Calculated properties

Q: What does r2SCAN+rVV10//rev-vdW-DF2 give for an adlayer of ZrCp on Al-terminated D023-ZrAl3(110) (1.47 nm² cell) (remark: not checked against measurements; may be too high, as it was run without spin)?
A: The mean formation energy per adsorbate at 0.7 per nm², against Zr(s), CH4(g) and H2(g) is 3.96 eV, the mean formation energy per adsorbate at 1.4 per nm², against Zr(s), CH4(g) and H2(g) is 3.95 eV, the mean formation energy per adsorbate at 2.0 per nm², against Zr(s), CH4(g) and H2(g) is 3.96 eV, the mean formation energy per adsorbate at 2.7 per nm², against Zr(s), CH4(g) and H2(g) is 4.05 eV, the mean formation energy per adsorbate at 3.4 per nm², against Zr(s), CH4(g) and H2(g) is 4.31 eV and the mean formation energy per adsorbate at 4.1 per nm², against Zr(s), CH4(g) and H2(g) is 4.53 eV.

Q: What does optB88-vdW//rev-vdW-DF2 give for an adlayer of CH3C on Ir(100) (1.19 nm² cell) (remark: a forced packing, past saturation)?
A: The average formation energy per adsorbate at a coverage of 10.9 nm⁻², relative to gas-phase CH4 and H2 is 1.64 eV.

Q: What does RPBE//rev-vdW-DF2 give for NH2 adsorbed on Si/Ti-terminated Ti5Si3(0001) (surface cell area 1.44 nm²) (remark: not checked against measurements; the program warned about an electronic state)?
A: The average formation energy per adsorbate at a coverage of 0.7 nm⁻², relative to gas-phase NH3 and H2 is -0.96 eV, the average formation energy per adsorbate at a coverage of 2.8 nm⁻², relative to gas-phase NH3 and H2 is -0.77 eV, the average formation energy per adsorbate at a coverage of 4.2 nm⁻², relative to gas-phase NH3 and H2 is -0.59 eV, the average formation energy per adsorbate at a coverage of 6.9 nm⁻², relative to gas-phase NH3 and H2 is -0.29 eV, the average formation energy per adsorbate at a coverage of 8.3 nm⁻², relative to gas-phase NH3 and H2 is -0.17 eV and the average formation energy per adsorbate at a coverage of 9.7 nm⁻², relative to gas-phase NH3 and H2 is -0.04 eV.

Task: estimate the r2SCAN+rVV10//rev-vdW-DF2 result for O-covered NiAl(100) surface with Al termination (atomic O adlayer) (surface cell area 1.0 nm²) (remark: not checked against measurements; the surface itself rearranges; lies above a mixture of thinner and denser layers in rev-vdW-DF2; may be far too high, as forms that rebuild the surface were set aside).
Answer: average formation energy per adsorbate with respect to O2 gas, 9.0 adsorbates/nm² -4.65 eV and average formation energy per adsorbate with respect to O2 gas, 10.0 adsorbates/nm² -4.56 eV

Task: estimate the rev-vdW-DF2 result for an adlayer of acac on Al/Cu-terminated θ-CuAl2(101) (1.88 nm² cell, acac: acetylacetonate) (remark: not checked against measurements).
Answer: E_f/adsorbate (mean) at 0.5 per nm², gas references CH4, H2O and H2 3.35 eV, E_f/adsorbate (mean) at 1.1 per nm², gas references CH4, H2O and H2 3.37 eV, E_f/adsorbate (mean) at 1.6 per nm², gas references CH4, H2O and H2 3.40 eV, E_f/adsorbate (mean) at 2.1 per nm², gas references CH4, H2O and H2 3.44 eV and E_f/adsorbate (mean) at 3.2 per nm², gas references CH4, H2O and H2 3.63 eV

Q: What does optB88-vdW//rev-vdW-DF2 give for atomic H adsorbed on the Al/Cu-terminated (001) surface of η2-CuAl (axis setting b < c < a) (surface cell area 1.23 nm²) (remark: not checked against measurements; the surface itself rearranges; at best metastable in rev-vdW-DF2; may be far too high, as forms that rebuild the surface were set aside)?
A: The average formation energy per adsorbate with respect to H2 gas, 23.5 adsorbates/nm² is 0.08 eV.

Task: estimate the optB88-vdW//rev-vdW-DF2 result for an acetylacetonate (acac) overlayer on the Al-terminated Ni2Al3(10-11) surface (1.93 nm² cell, acac: acetylacetonate) (remark: not checked against measurements; the surface itself rearranges; at best metastable in rev-vdW-DF2; a forced packing, past saturation).
Answer: E_f/adsorbate (mean) at 4.7 per nm², gas references CH4, H2O and H2 3.51 eV

Q: What does r2SCAN+rVV10//rev-vdW-DF2 give for an adlayer of HfCp on Si-terminated HfSi(210) (axes b < c < a) (surface cell area 2.14 nm²) (remark: not checked against measurements; lies above a mixture of thinner and denser layers in rev-vdW-DF2)?
A: The mean formation energy per adsorbate at 1.4 per nm², against Hf(s), CH4(g) and H2(g) is 4.83 eV, the mean formation energy per adsorbate at 1.9 per nm², against Hf(s), CH4(g) and H2(g) is 4.90 eV, the mean formation energy per adsorbate at 2.3 per nm², against Hf(s), CH4(g) and H2(g) is 4.91 eV and the mean formation energy per adsorbate at 2.8 per nm², against Hf(s), CH4(g) and H2(g) is 4.87 eV.